Simulation summary

## amorphous Al2O3 between W(110) electrodes with 6.2 more O per nm², W atom (bonded to 2 O at 2.02 to 2.10 Å and 7 W at 2.67 to 3.20 Å; bonded to the added O; in the electrode's outer plane) at interstitial O (1.3 Å outside the electrode's outer plane) in a stack
PBEsol ΔSCF on r2SCAN geometries results
remark: atoms' shifts narrowly missed their lab check; one small model of the interface; the stack has a lower, rebuilt form
ΔE$_B$(W 4f) relative to the same atom in the defect-free system: 0.52 eV
W 4f ΔBE, initial-state part (with defect minus without, same atom): 0.55 eV
final-state (screening) contribution to the W 4f binding energy shift relative to the same atom in the defect-free structure: -0.03 eV

## a-HfO$_2$/1L-WSe$_2$ heterostructure, W atom (bonded to 5 Se at 2.47 to 2.55 Å; 2.6 Å from the defect's centre; 3.0 Å into the monolayer WSe2 from the other interface) at a Se vacancy (charge -2; 1.6 Å into the monolayer WSe2 from the interface) in a stack
HSE06 ΔSCF on HSE06+D3(BJ) geometries results
remark: atoms' shifts narrowly missed their lab check; one small model of the interface
ΔE$_B$(W 4f) relative to the same atom in the defect-free system: -1.40 eV

## monoclinic HfO2(010) between W(110) electrodes, W atom (bonded to 1 O at 2.31 Å and 10 W at 2.58 to 3.25 Å; bonded to the added O; 2.2 Å into the electrode from the electrode's outer plane) at interstitial O (2.5 Å into the electrode from the electrode's outer plane) in a stack
r2SCAN ΔSCF results
remark: atoms' shifts narrowly missed their lab check; one small model of the interface
ΔE$_B$(W 4f) relative to the same atom in the defect-free system: 0.29 eV